Simulation summary

With rev-vdW-DF2, we obtain for Al-terminated RuAl(100) with 16.7 H per nm² preadsorbed plus a further adsorbed H atom (simulation cell of 1.07 nm² in the surface plane) (remark: the layer rearranges into a higher form than its reference, and a lower one may exist) a shortest H-Al distance (adsorbate H, surface Al) of 1.60 Å. With rev-vdW-DF2, we obtain for AlH(CH3)2 adsorbed on Al-terminated Al3Ti(110) precovered with 15.0 F per nm² (simulation cell of 1.4 nm² in the surface plane) (remark: the surface itself rearranges; an adsorbed state may be short-lived; the layer has a lower arrangement that the search missed; may include a further rebuilding of the surface) a shortest H-Al distance (adsorbate H, surface Al) of 1.80 Å, a maximum Al–C bond distance in the adsorbate of 1.96 Å and a length of the Al–H bond in the adsorbed state of 1.75 Å.